Computed values

LuNi₄P₂(001) (space group P4₂/mnm, no. 136), 5.3 Å thin film by DFT (PBE) (remark: doubtful: it includes the strain energy of another functional's geometry) => specific surface energy 1.85 J/m2
cubic boron nitride(110), 6.4 Å thin film by revTPSS => E_vac − E_VBM 6.56 eV
PtPdSi₂ (space group P2₁/m, no. 11), point defect Au_Pd, (010) biaxial strain ε∥ = -3% (ordered-cell indexing), 1 of 8 sublattice sites by r2SCAN meta-GGA => N(E) within ~0.4 eV of EF 0.227 states/eV per atom
Fe₃PtPdNi (space group Amm2, no. 38) by DFT (PBEsol) => computed bandgap energy 0.00 eV
AgNO₂ (silver nitrite) (space group Imm2, no. 44), nanosheet, 5L by DFT-LDA => cleavage energy 0.75 J/m2
GeBiSbSe₄ (space group R3m, no. 160) by rev-vdW-DF2 => unit-cell parameter a 4.065 angstrom, length of lattice vector c 38.99 angstrom, theoretical density 6.421 g/cm3, mean distance to the closest neighbouring atom 2.824 angstrom, mean interlayer distance 13.00 angstrom
InGa₃C₃ (space group P-6m2, no. 187) by PET-OMat-S (machine-learned potential) => polycrystalline shear modulus in the Voigt-Reuss-Hill approximation 48.65 GPa, Young's modulus (Voigt–Reuss–Hill average) 127.2 GPa, second-order elastic constant C11 217.0 GPa, second-order elastic constant C12 90.30 GPa, second-order elastic constant C13 40.63 GPa, second-order elastic constant C33 218.0 GPa
Ta2O5 (space group Cmmm), (010) surface, 19.5 Å film by r2SCAN+rVV10 => E_vac − E_VBM 5.88 eV
NiAs₂ (nickel diarsenide) (space group C2/c, no. 15) by HSE06 hybrid DFT => computed bandgap energy 1.02 eV [measured: NiAs2 (β, rammelsbergite, marcasite type, Pnnm): band gap = 0.05 eV (ceramic, thermal gap, approximate, from data at 400-500 K, resistivity vs temperature)]
InAl₂As₃(11-20) (space group P3m1, no. 156), 6.2 Å thin film by WC => computed bandgap energy 0.45 eV
NaCl-type hafnium carbide(001), 4.6 Å thin film by WC (remark: doubtful: it includes the strain energy of another functional's geometry) => specific surface energy 2.16 J/m2 [measured: HfC (phase not stated): mean surface energy = 2.13 J/m² (1723 K, multiphase equilibrium)]
MnHgSSe(11-20) (space group P3m1, no. 156), 4.1 Å thin film by DFT (PBEsol) => maximum local spin moment 3.984 μ_B